Simulation summary

[DFT (r2SCAN)] tantalum(III) nitride in P6̄m2, hexagonal, Bi substitutional on Ta: Bader charge on Bi = 0.83 e, μ(Bi) = 0 μ_B, trace of the relaxation volume tensor = 8.3 Å3, minimum Bi-N distance = 2.41 angstrom, minimum Bi-Ta distance = 2.92 angstrom
[DFT (r2SCAN)] nickel monoaluminide in Pm3̄m, cubic, Bi substitutional on Ni: Bader charge on Bi = -1.22 e, μ(Bi) = 0 μ_B, trace of the relaxation volume tensor = 20.8 Å3, minimum Bi-Al distance = 2.72 angstrom, minimum Bi-Ni distance = 2.87 angstrom